Computed values

crystal & case & functional & remark & result \\
\hline
a shorted capacitor of polar (Pca21) Hf0.5Zr0.5O2 (001) between Mo(110) electrodes & 8 cation planes thick, ordered alloy, bcc Mo strained to fit the film, abrupt single-domain model, polarization counted from cubic fluorite, with 1/2 O removed for each outermost cation at its top interface, polarized away from the top interface, at the interface that the polarization points toward & r2SCAN+rVV10 & not checked against measurements; the film reconstructed here & areal density of O(film)–Mo(electrode) contacts 11.4 per nm²; shortest O(film)–Mo(electrode) distance 2.11 Å; average length of interfacial contacts between O atoms of the film and Mo atoms of the electrode 2.17 Å; areal density of Hf(film)–Mo(electrode) contacts 13.9 per nm²; shortest Hf(film)–Mo(electrode) distance 2.78 Å; average length of interfacial contacts between Hf atoms of the film and Mo atoms of the electrode 3.27 Å \\
formation of the F⁺ fragment ion from gaseous CFBr⁺ by neutral loss of CBr & - & ωB97M-V//ωB97X-D3(BJ) & not checked against measurements & reaction energy for dissociation at 0 K 12.66 eV \\
gas-phase reaction Ru(MeCp)(dmpd) → Ru(MeCp) + dmpd & dmpd: 2,4-dimethylpentadienyl & ωB97M-V//PBE0-D3(BJ) & not checked against measurements; unsure, as CCSD(T) disagrees & ΔH_diss(298 K) of the bond 501.9 kJ/mol; ΔG_r at 298 K and 1 bar 435 kJ/mol; ΔG_r at 500 K and 1 bar 389 kJ/mol; ΔG_r at 700 K and 1 bar 344 kJ/mol \\
free-standing porous h-BN monolayer (one six-atom ring missing, 6 edge atoms capped with one H each) interacting with a single CH₄ molecule & at the transition state for passing through & r2SCAN+rVV10 & - & ν_harm of the permeant's 7th highest vibration with the membrane immobilised 1400 cm^-1; ν_harm of the permeant's 8th highest vibration with the membrane immobilised 1308 cm^-1; ν_harm of the permeant's 9th highest vibration with the membrane immobilised 1303 cm^-1; ν_harm of the permeant's 10th highest vibration with the membrane immobilised 450 cm^-1; ν_harm of the permeant's 11th highest vibration with the membrane immobilised 442 cm^-1; ν_harm of the permeant's 12th highest vibration with the membrane immobilised 325 cm^-1 \\